We ran DFT (r2SCAN) on a pair made of scandium incorporated on the hafnium sublattice and aluminum incorporated on the zirconium sublattice (ScHf–AlZr) in HfO₄Zr [Pc, No. 7] (ordered alloy) (remark: Al_Zr–Sc_Hf(+2) can rearrange into a lower defect; the host may rearrange around Al_Zr–Sc_Hf(+2); Al_Zr–Sc_Hf can rearrange into a lower defect; the host may rearrange around Al_Zr(+1); the host may rearrange around Sc_Hf(+1)) and found that its complex binding energy (isolated defects minus complex) for Al_Zr⁺¹ + Sc_Hf⁺¹ ⇌ (Al_Zr-Sc_Hf)⁺² is 0.71 eV. We ran r2SCAN+rVV10 with HSE06 band edges on an indium antisite on the silver site (InAg) in Ag₂GaInSe₄ [I-4, No. 82] (Wyckoff 2a (0, 0, 0), at the chemical potential limit that most favors the defect) (remark: further charges may be stable) and found that its defect formation energy at the valence band maximum (q = +2) is -0.75 eV, its defect formation energy at the valence band maximum (q = +1) is 0.39 eV and its defect formation energy at the valence band maximum (q = 0) is 1.56 eV. We ran r2SCAN+rVV10 on the (010) face of C₄H₃KN₂O₄ [C2/c, No. 15] (O-terminated, with C beneath, from the bulk band edges) and found that its EA is 3.1 eV. When the Ag–Pd antisite pair in AgPd₄Sc₅ [P4/mmm, No. 123] (charge: 0) is calculated with DFT (r2SCAN), the formation energy of a pair of neighbouring anti-site defects is 0.11 eV. We ran RPA+ on r2SCAN's orbitals on Alᵢ migration in O₂Zr (monoclinic, q = +3) (remark: this method missed its lab check) and found that its migration energy barrier Em within the (1 0 0) plane is 2.39 eV. When a pair made of oxygen incorporated on the nitrogen sublattice and oxygen incorporated on the nitrogen sublattice (ON–ON) in AlN is calculated with PBE0, the (0/+2) level relative to the valence band maximum is 4.64 eV and the (-2/0) level relative to the valence band maximum is 5.84 eV. When N on O's site in Sr2Hf3O8 [C2/m] (site 4i at 0.1 0 0.41, in the growth that favours it most) is calculated with r2SCAN with HSE06 band edges, the formation energy with the Fermi level at midgap is 1.32 eV. When a neutral vacancy on the titanium sublattice (VTi) in AlGa₅Ti₄ [P4/m, No. 83] (Ti-rich) is calculated with DFT (r2SCAN), the formation energy is 2.0 eV. We ran r2SCAN+rVV10 with HSE06 band edges on a vacancy on the tungsten sublattice (VW) in S₃SeW₂ [Pm, No. 6] (Wyck. 1b, frac. coords. 0.49 0.5 1.0) (remark: further charges may be stable) and found that its unpaired-electron count n_unp at a net charge of 0 is 0.00, its unpaired-electron count n_unp at a net charge of -1 is 1, its unpaired-electron count n_unp at a net charge of -2 is 0.00 and its unpaired-electron count n_unp at a net charge of -3 is 1. When the (101) face of AsO₅V [Pnma, No. 62] (O-terminated, with V beneath, from the bulk band edges) is calculated with hybrid DFT (HSE06), the EA is 5.8 eV. We ran hybrid DFT (HSE06) on a pair made of yttrium incorporated on the hafnium sublattice and indium incorporated on the hafnium sublattice (YHf–InHf) in monoclinic HfO₂ [P2₁/c, No. 14] (remark: the host may rearrange around In_Hf–Y_Hf(0); shallow levels aren't counted) and found that its highest stable charge state q_max is 0 e. When a neutral vacancy on the scandium sublattice (VSc) in S₃Sc₂ [Fddd, No. 70] (16g position, fractional coordinates 0.12, 0.12, 0.04, Sc-rich chemical potential) is calculated with DFT (r2SCAN), the formation energy is 8.3 eV. When the (110) face of BN [F-43m, No. 216] (BN-terminated, with BN beneath, from the bulk band edges) is calculated with hybrid DFT (HSE06), the VBM depth below vacuum is 7.8 eV. When interstitial H in Mg3(BO3)F3 [P63/m] (in the growth that favours it most) is calculated with r2SCAN with HSE06 band edges, the formation energy with the Fermi level at midgap is 2.18 eV. When a random alloy of Co2MnGe0.75Ga0.25 [Fm-3m] is calculated with DFT (r2SCAN), the formation energy is -0.3 eV atom⁻¹. We ran hybrid DFT (HSE06) on a vacancy on the selenium sublattice (VSe) in 4H-GaSe (2b site (1/3, 2/3, 0.61)) and found that its (-1/0) level relative to the valence band maximum is 1.19 eV, its (-1/0) level's depth below the conduction band minimum is 0.67 eV, its (-2/-1) level relative to the valence band maximum is 1.49 eV and its (-2/-1) level's depth below the conduction band minimum is 0.37 eV. We ran DFT (r2SCAN) on the (111) face of NiSc₂ [Fd-3m, No. 227] (terminated by half a plane of Sc, with 3 Sc beneath) and found that its shift of the outer Sc atoms toward the vacuum, relative to the slab midplane is -1.93 Å. We ran r2SCAN+rVV10 with HSE06 band edges on an arsenic antisite on the aluminum site (AsAl) in AlAs₃Sr₃ [Cmce, No. 64] and found that its unpaired-electron count n_unp at a net charge of +2 is 0.00, its unpaired-electron count n_unp at a net charge of +1 is 1, its unpaired-electron count n_unp at a net charge of 0 is 0.00, its unpaired-electron count n_unp at a net charge of -1 is 1 and its unpaired-electron count n_unp at a net charge of -2 is 0.00. When the (001) surface of NiTi4S8 [C2/m] (ending in 2 S over 2 Ti) is calculated with DFT (r2SCAN), the work function Φ is 5.8 eV. When tin incorporated on the bismuth sublattice (SnBi) in B₃BiO₆ [Pca2₁, No. 29] (in the growth environment that most promotes this defect) is calculated with r2SCAN with HSE06 band edges, the defect formation energy at the valence band maximum (q = +1) is -0.61 eV, the defect formation energy at the valence band maximum (q = 0) is 1.33 eV and the defect formation energy at the valence band maximum (q = -1) is 3.58 eV. When the (10-14) face of Sb₁₆Te₃ [R-3m, No. 166] (Sb-terminated, with Sb, Sb, Te and Sb beneath and, on the other side, Te-terminated, with Sb beneath) is calculated with r2SCAN+rVV10, the average surface energy of the two slab faces is 0.49 J/m^2 and the mean tensile surface stress averaged over in-plane directions is 0.9 N/m. We ran DFT (r2SCAN) on Ru and Y on each other's sites in Y5Ru2O12 [C2/m] (charge: 0) and found that its formation energy of a pair of neighbouring anti-site defects is 3.02 eV. When a pair made of interstitial hydrogen and hafnium incorporated on the germanium sublattice (Hᵢ–Hf_Ge) in alpha-quartz GeO₂ [P3₁21, No. 152] is calculated with hybrid DFT (HSE06) (remark: shallow levels aren't counted), the highest stable charge state q_max is 1 e. When the random-alloy phase of FePdMnAl [I4mm, No. 107] is calculated with DFT (r2SCAN), the formation energy is -0.4 eV atom⁻¹. When the (110) face of Ag₂AuS₄Si [I-42m, No. 121] (terminated by half a plane of Ag, with S beneath) is calculated with DFT (r2SCAN), the average surface stress (fxx + fyy)/2 (positive in tension) is 0.0 N/m. We ran DFT (r2SCAN) on a neutral vacancy on the zirconium sublattice (VZr) in Te₄Zr₅ [I4/m, No. 87] (8h site at (0.31, 0.37, 0), Zr-rich conditions) and found that its ΔEf without atomic relaxation is 1.76 eV and its change in total magnetization is 0.0 μB. When the (100) surface of Co4Ga3Al [P4/mmm] (ending in Ga3Al over 4 Co) is calculated with DFT (r2SCAN), the work function Φ is 3.9 eV. We ran r2SCAN+rVV10 on HfTa2Te6 [C2/m] and found that its formation energy is -0.6 eV atom⁻¹. When the (100) face of CsOH·3H₂O [P2₁/c, No. 14] (terminated by 2 H, with OH beneath, from the bulk band edges) is calculated with hybrid DFT (HSE06), the VBM depth below vacuum is 6.6 eV. We ran hybrid DFT (HSE06) on the (101) face of Bi₂Cs₂MnS₅ [Pnma, No. 62] (S-terminated, with Mn beneath, from the bulk band edges) and found that its VBM depth below vacuum is 5.1 eV. When a fluorine antisite on the oxygen site (FO) in L-FOSb is calculated with hybrid DFT (HSE06), the (0/+1) level relative to the valence band maximum is 3.06 eV, the (0/+1) level's depth below the conduction band minimum is 1.13 eV, the (-1/0) level relative to the valence band maximum is 3.07 eV and the (-1/0) level's depth below the conduction band minimum is 1.12 eV. When a neutral vacancy on the gold sublattice (VAu) in Al₂Au₃Sr [Pnma, No. 62] (Au-rich growth conditions, 4c site at fractional coordinates (0.28, 0.25, 0.85)) is calculated with DFT (r2SCAN), the formation energy is 1.4 eV.